Calculated properties

formula; space group; system; functional; remark; WF [eV]
L12 TiIr3; Pm-3m; (311) surface, 6.9 Å film; r2SCAN+SOC; -; 4.60
cubic RhZnSn; F4̄3m, no. 216; (110) surface, 10.7 Å film; DFT-LDA; -; 4.67
Mg4ScRh5; P4/mmm; (110) surface, 6.6 Å film; DFT-LDA; -; 4.21
tetragonal La₄Ag₃Sn; I4/mmm, no. 139; (100) surface, 13.5 Å film; r2SCAN meta-GGA; -; 3.10
Mn₄FePtNi₄; -; slab model of the (110) surface, about 9 Å thick (on the ordered crystal's own axes), with Pd for the outermost Mn; HISS; doubtful; 4.16
YC; C2/m; (010) surface, 3.5 Å film; DFT (PBEsol); -; 2.71
orthorhombic AuCu₄; Immm, no. 71; (010) surface, 5.3 Å film; DFT-LDA; -; 4.63
BaSr; -; slab model of the (001) surface, about 10 Å thick, with La for the outermost Sr; r2SCAN meta-GGA; -; 2.29
tetragonal Au₂Ag; I4/mmm, no. 139; (001) surface, 18.4 Å film; r2SCAN+SOC; -; 4.97
tetragonal Ti₂Ir; I4/mmm, no. 139; (100) surface, 4.6 Å film; DFT (PBEsol); -; 4.08
orthorhombic Cd₅S₃Se₂; Immm, no. 71; (100) surface, 5.8 Å film; DFT-LDA; -; 5.24
tetragonal BaPdAlSi₂; I4̄m2, no. 119; (100) surface, 8.6 Å film; PBEsol+SOC; -; 3.54